Calculated properties

crystal & symmetry & functional & remark & bulk modulus K [GPa] & experiment \\
\hline
AuLiTe & Fddd & MACE-MPA-0 (machine-learned potential) & - & 26 & - \\
TaNb$_3$Si$_8$ & C222 & PET-OMat-S (machine-learned potential) & - & 172 & - \\
zinc-blende CdTe & F-43m & LAK & - & 36 & bulk modulus 42 GPa (cubic ZnS type, mean cation polyhedral modulus, equals crystal's by symmetry) \\
FeRuBi$_2$O$_6$ & R3 & MACE-MPA-0 (machine-learned potential) & - & 104 & - \\
SrLi$_4$Se$_2$Br$_2$ & P4/mmm & SevenNet-0+D3(BJ) (machine-learned potential) & - & 28 & - \\
WSi & P$\bar{6}$m2 & PBEsol & - & 232 & - \\
Mg4SeTe3 & Pmm2 & PET-OMAD-S+D3(BJ) (machine-learned potential) & - & 40 & - \\
YScH6O6 & P-6 & MACE-MPA-0 (machine-learned potential) & doubtful: the cell is unstable against strain in DFT & 75 & - \\